First-principles data

GGA-PBEsol gives orthorhombic YAlO₃ [Pnma] a density ρ of 5.37 g/cm^3 and a decomposition energy (negative if stable) of -17 meV per atom. Experimentally, it has a density of 5.35 g/cm³ (orthorhombic, single crystal, undoped).

r2SCAN+rVV10 gives monoclinic CaSeO₃ [P2₁/c] a density ρ of 4.00 g/cm^3, a decomposition energy (negative if stable) of -88 meV per atom and an E_coh of 4.77 eV per atom.

r2SCAN+rVV10 gives hcp Mg a density ρ of 1.80 g/cm^3, a decomposition energy (negative if stable) of -1 meV per atom, an E_coh of 1.82 eV per atom and a DOS at EF of 0.36 per eV per atom. Measurements on it find a density of 1.74 g/cm³ (HCP, 298 K) and a cohesive energy of 146 kJ/mol (sublimation enthalpy).

r2SCAN+rVV10 gives triclinic Ga₅SnSb₃Te [P1] a density ρ of 5.53 g/cm^3, a decomposition energy (negative if stable) of 20 meV per atom and an E_coh of 3.14 eV per atom.

r²SCAN predicts that tetragonal Li₄F₃ [P4/mmm] has a density ρ of 2.04 g/cm^3, a decomposition energy (negative if stable) of 122 meV per atom, an E_coh of 3.87 eV per atom and a DOS at EF of 0.08 per eV per atom.

r²SCAN predicts that monoclinic Zr₅TaC₆ [C2/m] has a density ρ of 7.74 g/cm^3, a decomposition energy (negative if stable) of -6 meV per atom, an E_coh of 7.82 eV per atom and a DOS at EF of 0.17 per eV per atom.

r²SCAN predicts that MgSO4 [Cmcm] has a density ρ of 3.04 g/cm^3, a decomposition energy (negative if stable) of -78 meV per atom and an E_coh of 4.77 eV per atom. Measurements on it find a density of 2.93 g/cm³. Measurements on MgSO4 (phase not stated) find a cohesive energy of 2708.1 kJ/mol (enthalpy of atomisation at 298 K).

optB86b-vdW gives As2Te2Se [R-3m] a density ρ of 6.05 g/cm^3 and a decomposition energy (negative if stable) of -16 meV per atom.

r2SCAN+U predicts that triclinic Ni₂V₄O₉ [P1̄] has a density ρ of 5.18 g/cm^3 and a decomposition energy (negative if stable) of 21 meV per atom.

r2SCAN+rVV10 predicts that orthorhombic YGaS₃ [Cmcm] has a density ρ of 3.89 g/cm^3, a decomposition energy (negative if stable) of 46 meV per atom and an E_coh of 4.90 eV per atom.

HSEsol predicts that Li24RuNb7O28 [P1] has a density ρ of 4.01 g/cm^3 and a decomposition energy (negative if stable) of 111 meV per atom.

r2SCAN+rVV10 gives trigonal Ti₃NbPb₂C₂ [P3m1] a density ρ of 8.97 g/cm^3, a decomposition energy (negative if stable) of 19 meV per atom, an E_coh of 6.02 eV per atom and a DOS at EF of 0.58 per eV per atom.

r²SCAN predicts that orthorhombic SrZrSe₃ [Pnma] has a density ρ of 5.26 g/cm^3, a decomposition energy (negative if stable) of 12 meV per atom and an E_coh of 4.90 eV per atom.

GGA-PBEsol predicts that orthorhombic Y₄HgS₂ [Cmcm] has a density ρ of 6.17 g/cm^3, a decomposition energy (negative if stable) of 0 meV per atom and a DOS at EF of 0.72 per eV per atom.

r2SCAN+rVV10 predicts that cubic Pd [Im3̄m] (without spin polarization) has a density ρ of 11.93 g/cm^3, an E_coh of 4.39 eV per atom and a DOS at EF of 1.203 per eV per atom. Measurements on Pd (cubic, Fm-3m) find a density of 12 g/cm³ (293 K). Measurements on Pd (fcc, Fm-3m) find a cohesive energy of 378.2 kJ/mol (heat of sublimation).

r2SCAN0 predicts that cubic ordered Hf₀.₈₇₅Ti₀.₁₂₅O₂ [F4̄3m] (without spin polarization) has a density ρ of 10.03 g/cm^3.

r²SCAN gives trigonal Ti(SO₃)₂ [P3̄] (without spin polarization) a density ρ of 2.73 g/cm^3 and an E_coh of 4.88 eV per atom.

r²SCAN predicts that tetragonal Hf₂AuSb₃ [P4̄m2] has a density ρ of 11.22 g/cm^3, an E_coh of 4.44 eV per atom and a DOS at EF of 0.47 per eV per atom.

r²SCAN predicts that hexagonal Ca₂Al₃Si [P6/mmm] has a density ρ of 2.20 g/cm^3, a decomposition energy (negative if stable) of 51 meV per atom, an E_coh of 3.62 eV per atom and a DOS at EF of 0.37 per eV per atom.

r²SCAN predicts that orthorhombic MgBeO₂ [Pna2₁] has a density ρ of 3.00 g/cm^3, a decomposition energy (negative if stable) of 103 meV per atom and an E_coh of 5.67 eV per atom.

r2SCAN+rVV10 predicts that Te4O9 [R-3] has a density ρ of 5.99 g/cm^3, a decomposition energy (negative if stable) of -5 meV per atom and an E_coh of 3.83 eV per atom. When Te4O9 (R-3) is measured, the density is 5.9 g/cm³ (single crystal).

r2SCAN+rVV10 predicts that monoclinic CuNbO₃ [C2/m] has a density ρ of 5.11 g/cm^3, a decomposition energy (negative if stable) of 52 meV per atom and an E_coh of 6.03 eV per atom.

r²SCAN gives half-Heusler MnIrSb [F-43m] a density ρ of 10.71 g/cm^3, a decomposition energy (negative if stable) of 32 meV per atom, an E_coh of 4.67 eV per atom and a DOS at EF of 0.52 per eV per atom.

HSE06 predicts that rhombohedral LaGdO₂ [R3̄m] has a density ρ of 8.57 g/cm^3 and a decomposition energy (negative if stable) of 102 meV per atom.

rev-vdW-DF2 predicts that monoclinic BiSe₂ [C2/m] has a density ρ of 7.31 g/cm^3 and a decomposition energy (negative if stable) of 25 meV per atom.

r2SCAN+rVV10 gives chalcopyrite ZnSiP₂ [I4̄2d] a density ρ of 3.44 g/cm^3, a decomposition energy (negative if stable) of -161 meV per atom and an E_coh of 3.79 eV per atom. Measurements on it find a density of 3.39 g/cm³ (X-ray).

r²SCAN predicts that orthorhombic La₃Ni [Pnma] has a density ρ of 6.47 g/cm^3, a decomposition energy (negative if stable) of 0 meV per atom, an E_coh of 4.28 eV per atom and a DOS at EF of 1.08 per eV per atom.

r²SCAN gives Ba5Nb2O9(O2) [C2/c] a density ρ of 5.97 g/cm^3 and an E_coh of 5.99 eV per atom.

r²SCAN predicts that triclinic Sr₇Ti₆Ir₂NbO₂₄ [P1] has a density ρ of 6.08 g/cm^3, a decomposition energy (negative if stable) of 123 meV per atom and an E_coh of 6.23 eV per atom.

r2SCAN+U predicts that berdesinskiite (TiV₂O₅) has a density ρ of 4.54 g/cm^3 and a decomposition energy (negative if stable) of 17 meV per atom. When it is measured, the density is 4.536 g/cm³ (berdesinskiite, from X-ray cell).

r2SCAN+rVV10 predicts that CuC2O2N4H [P212121] has a density ρ of 2.56 g/cm^3, a decomposition energy (negative if stable) of 504 meV per atom and an E_coh of 4.68 eV per atom.

vdW-DF3-opt2 gives orthorhombic InAsTe [Pnma] a density ρ of 5.86 g/cm^3 and a decomposition energy (negative if stable) of 59 meV per atom. Experimentally, InAsTe (cubic) has a density of 6.1 g/cm³ (calculated from lattice parameter, X-ray diffraction).